Computed values

crystal & case & method & remark & result \\
\hline
gallium zinc oxide (amorphous, 1 Ga per 1 Zn) & O atom (bonded to 2 Ga and 1 Zn; 2.75 Å from the defect) at an O vacancy holding two H (charge 0; as two H on metals; the missing O was bonded to 2 Ga and 1 Zn; nearest metals Ga at 1.8 Å, Zn at 2.0 Å, Zn at 3.0 Å, Zn at 3.1 Å and Ga at 3.2 Å) & HSE06 on r2SCAN geometries & such values missed their lab check; a learned potential made the glass; includes a lasting rearrangement of the glass & ¹⁷O quadrupole coupling C_Q (eQV_zz/h) 4.95 MHz \\
amorphous In-Ga-Zn-O (In:Ga:Zn = 5:1:6) & O atom (bonded to 1 In, 1 Ga and 2 Zn; 3.65 Å from the defect) at interstitial H (charge +1; as a hydroxyl; nearest metals Zn at 2.4 Å, In at 2.5 Å, In at 2.6 Å, In at 2.7 Å and In at 3.0 Å) & r²SCAN & such values missed their lab check; a learned potential made the glass; the structure isn't a minimum in HSE06 & ¹⁷O quadrupole coupling C_Q (eQV_zz/h) -1.74 MHz; η$_{Q}$ 0.80 \\
amorphous In-Ga-Zn oxide (In:Ga:Zn = 3:1:1) & O atom (bonded to 2 In and 2 Zn; 3.20 Å from the defect) at interstitial H (charge -1; as a hydroxyl; nearest metals Zn at 2.5 Å, In at 2.6 Å, In at 2.6 Å, Ga at 2.6 Å and In at 2.9 Å) & HSE06 on r2SCAN geometries & such values missed their lab check; a learned potential made the glass; metals trap two of the electrons, and in HSE06 such forms are almost never as stable as charge +1; includes a lasting rearrangement of the glass & ¹⁷O quadrupole coupling C_Q (eQV_zz/h) 2.79 MHz \\
indium gallium oxide (amorphous, 1 In per 1 Ga) & O atom (bonded to 1 In and 3 Ga; 2.91 Å from the defect) at interstitial H (charge -1; as a hydroxyl; nearest metals Ga at 2.3 Å, In at 2.6 Å, In at 2.7 Å, Ga at 2.7 Å and Ga at 2.7 Å) & LAK on r2SCAN geometries & such values missed their lab check; a learned potential made the glass; metals trap two of the electrons, and in HSE06 such forms are almost never as stable as charge +1; includes a lasting rearrangement of the glass & ¹⁷O quadrupole coupling C_Q (eQV_zz/h) 2.45 MHz \\
amorphous In-Ga-Zn-O (In:Ga:Zn = 2:3:1) & O atom (bonded to 1 In and 2 Ga; 1.75 Å from the defect) at interstitial H (charge -1; as a hydroxyl; nearest metals Ga at 2.3 Å, Ga at 2.3 Å, Ga at 2.7 Å, In at 2.8 Å and In at 2.9 Å) & r²SCAN & such values missed their lab check; a learned potential made the glass; metals trap two of the electrons, and in HSE06 such forms are almost never as stable as charge +1 & ¹⁷O quadrupole coupling C_Q (eQV_zz/h) -4.60 MHz; η$_{Q}$ 0.62 \\
a-InGaZnO$_{4}$ (cooling rate 3 K/ps) & O atom (bonded to 4 In; 3.82 Å from the defect) at an O vacancy holding two H (charge +2; as one H on metal and a hydroxyl; the missing O was bonded to 2 In and 2 Zn; nearest metals In at 2.1 Å, In at 2.1 Å, Zn at 2.2 Å, Zn at 2.5 Å and Ga at 3.4 Å) & r²SCAN & such values missed their lab check; a learned potential made the glass; the sign means little, as η is near 1 & ¹⁷O quadrupole coupling C_Q (eQV_zz/h) -1.18 MHz; η$_{Q}$ 0.93 \\
amorphous In-Ga-Zn-O (In:Ga:Zn = 1:3:6) & O atom (bonded to 2 Ga and 1 Zn; to 2 Ga and 2 Zn without the defect; 2.70 Å from the defect) at interstitial H (charge -1; as a hydroxyl; nearest metals Zn at 2.4 Å, Ga at 2.4 Å, Ga at 2.6 Å, Ga at 2.8 Å and Zn at 3.1 Å) & r²SCAN & such values missed their lab check; a learned potential made the glass; metals trap two of the electrons, and in HSE06 such forms are almost never as stable as charge +1 & ¹⁷O quadrupole coupling C_Q (eQV_zz/h) 4.08 MHz; η$_{Q}$ 0.61 \\
amorphous In-Ga-Zn-O (In:Ga:Zn = 2:1:3) & O atom (bonded to 3 In and 1 Zn; 3.06 Å from the defect) at an O vacancy holding one H (charge -1; as H on metal; the missing O was bonded to 2 In and 2 Zn; nearest metals In at 2.2 Å, In at 2.3 Å, Zn at 2.4 Å, Ga at 2.9 Å and Zn at 3.0 Å) & LAK on r2SCAN geometries & such values missed their lab check; a learned potential made the glass; it may ionize in a larger cell; metals trap two of the electrons, and in HSE06 such forms are almost never as stable as charge +1 & ¹⁷O quadrupole coupling C_Q (eQV_zz/h) 2.22 MHz \\